We ran r2SCAN+rVV10 on C10H8BrP3O2 (space group P21/m) and found that its average electron effective mass is 2.23 mₑ.
We ran PET-MAD-S 1.6 (machine-learned potential) on cubic NaRa2ReO6 (space group Fm-3m) (remark: without LO-TO splitting) and found that its highest optical phonon frequency at Γ is 721 cm⁻¹.
When stannite copper zinc germanium selenide (space group I-42m) is calculated with PET-OMat-S (machine-learned potential), the formation energy is -0.36 eV atom⁻¹.
We ran r2SCAN meta-GGA on ScInN2 (space group Cm) and found that its ρ_calc is 6.444 g/cm³, its average nearest-neighbor distance ⟨d_NN⟩ is 2.263 Å, its lattice constant a is 14.17 Å, its b-axis length is 3.250 Å, its c-axis lattice parameter is 6.477 Å and its ∠(a, c) of the conventional cell is 103.2 degrees.
We ran r2SCAN meta-GGA on tetragonal ZrCoGe2 (space group P4/nmm) and found that its bulk elastic modulus is 138 GPa.
When cubic HfPdAgAl (space group F-43m) is calculated with DFT (PBEsol), the bulk elastic modulus is 153 GPa.
We ran optB88-vdW on MgPtNiIn (space group F-43m) (+2% uniaxial strain along [111]) and found that its DOS near E_F (about ±0.2 eV) is 0.529 states/eV per atom, its mean Fermi speed is 6.591 10⁵ m/s, its total energy per atom referenced to zero strain is 3.147 meV/atom and its uniaxial stress σ (positive in tension) is 3.035 GPa.
When monoclinic Ti3Nb2C4 (space group C2/m) ((010) plane strained biaxially by -1.2%) is calculated with r2SCAN meta-GGA, the lattice constant a is 10.11 Å, the b-axis length is 3.131 Å, the c-axis lattice parameter is 7.463 Å, the ρ_calc is 6.077 g/cm³, the average nearest-neighbor distance ⟨d_NN⟩ is 2.107 Å and the minimum first-shell coordination distance d_min of Nb is 2.125 Å.
When CoNi (space group Pm-3m) is calculated with DFT (PBEsol), the formation energy is 0.17 eV atom⁻¹.
We ran PET-OMAD-S (machine-learned potential) on monoclinic TiSn2PtS8 (space group Cm) (remark: doubtful: it includes the strain energy of another functional's geometry) and found that its formation energy is -0.64 eV atom⁻¹.
When Ag7Cu (space group P4/mmm) (-1% biaxial strain in the (110) plane) is calculated with MACE-MPA-0 (machine-learned potential), the total energy per atom referenced to zero strain is 0.907 meV/atom and the mean in-plane stress σ_∥ (positive = tensile) is -0.876 GPa.
We ran HSE06+D3 on monoclinic Sr2CaBr6 (space group C2/m) (+1.5% strain along [001], no Poisson relaxation) and found that its computed band gap E_g is 5.45 eV.
We ran WC on monoclinic Sr3RuO6 (space group C2/m) (-0.5% [100] uniaxial strain) and found that its net magnetization is 0.20 Bohr magnetons per atom.
We ran DFT (PBEsol) on tetragonal LaAgAuGa2 (space group P4/nmm) and found that its DOS near E_F (about ±0.2 eV) is 0.584 states/eV per atom.
When tetragonal ZrNb2N (space group P4/nmm) is calculated with PET-OMat-S (machine-learned potential), the bulk elastic modulus is 184 GPa.
We ran MACE-MPA-0 (machine-learned potential) on ZrSnPtTe6 (space group Cm) and found that its wavenumber of the lowest-lying optical phonon at the Brillouin zone centre (negative if imaginary) is 24.53 cm⁻¹.
We ran rev-vdW-DF2 on Bi3TeS2 (space group P-3m1) and found that its average volume per atom is 29.9 A^3/atom.
We ran BEEF-vdW on TiNi4Cd3 (space group I4/mmm) and found that its formation energy is -0.07 eV atom⁻¹.
We ran SevenNet-0 (machine-learned potential) on NbCo3Ge2 (space group P4/mmm) and found that its bulk elastic modulus is 183 GPa.
We ran r2SCAN meta-GGA on trigonal In6N5As (space group P31m) (-2.4% [11-20] uniaxial strain) and found that its average Poisson strain is 0.749 %.
When Na3CrO4 (space group I-42m) is calculated with DFT (PBEsol), the formation energy is -1.83 eV atom⁻¹.
When tetragonal MoRh6Sn (space group P4/mmm) ((001) plane strained biaxially by -2%) is calculated with MGGAC, the DOS near E_F (about ±0.2 eV) is 0.569 states/eV per atom.
When monoclinic La2AgSi2 (space group C2/m) is calculated with PET-OMAD-S (machine-learned potential), the formation energy is -0.68 eV atom⁻¹.
We ran vdW-DF3-opt2 on nevskite (bismuth monoselenide) (sheared by +4.5% between the [11-20] and [0001] axes) and found that its total energy per atom referenced to zero strain is 5.088 meV/atom and its τ is 1.190 GPa.